r²SCAN+rVV10 gives initially bare Si(100), with buckled dimers (p(2×2)), after adsorbing 5.1 Cl per nm² (1.18 nm² cell) (remark: this method missed its lab check on level shifts) a change in the vacuum level from the unmodified surface, with potentials aligned deep in the slab of 0.56 eV.
HSE06//r²SCAN+rVV10 predicts that hydroxyl-terminated monoclinic-phase HfO<sub>2</sub>(001) carrying 7.6 bridging OH groups per nm², after 5.7 OH groups per nm² were each replaced by one Cl (cell area 1.05 nm²) has a change in the vacuum level from the unmodified surface, with potentials aligned deep in the slab of 1.45 eV.
r²SCAN+rVV10 gives 2.9 HF/nm² adsorbed on fluorinated α-Al<sub>2</sub>O<sub>3</sub>(0001) with an initial bridging-F coverage of 15.3 nm⁻² (cell area 1.37 nm²) (remark: a rebuilt layer, which a real surface needn't reach) a change in the vacuum level from the unmodified surface, with potentials aligned deep in the slab of -0.28 eV.